Calculated properties

Mn1 Sc1 Si1 (No. 189) by GGA-PBE => electronic density of states near the Fermi level (within about 0.4 eV) 0.599 states/eV per atom, spin polarization near E_F -24.85 %, largest on-site spin moment 2.105 μ_B
Be2 Mg1 N1 P1 (No. 12) by GGA-PBE (remark: doubtful: it includes the strain energy of another functional's geometry) => formation energy per atom -0.56 eV/atom
Ti3MoN2 (Imm2), (100) surface, 8.2 Å film by GGA-PBE (remark: doubtful: it includes the strain energy of another functional's geometry) => E_surf 1.80 J m⁻²
Ge2 N4 Si1 (No. 11), (010) facet, slab thickness = 4.5 Å by PBE0@PBE => calculated smallest valence-to-conduction band gap at the same k-point 2.597 eV
PbSe, (001) film, about 9 Å thick, with Sr for the outermost Pb by HSE => E_vac − E_CBM 2.67 eV
Hf3 Se8 Ti1 (No. 12), atomically thin sheet, 2 ML by PBE+D3(BJ) (remark: doubtful: the cells may differ in a second way, such as a distortion that only some of them made, so their differences needn't come from the stated change) => E_vac − E_VBM 5.41 eV
Si4Ge3Sn (Pm), neutral Si interstitial, under +0.75% of biaxial strain in the (100) plane (on the ordered crystal's own axes), 32-atom cell by GGA-PBE => net spin magnetization integrated over the cell 0.032 μ_B, largest on-site spin moment 0.004 μ_B
gallium monoselenide (No. 187), atomically thin sheet, 4 ML by HSE06@PBE => E_vac − E_CBM 3.79 eV [measured: GaSe (phase not stated): electron affinity 3.35 eV]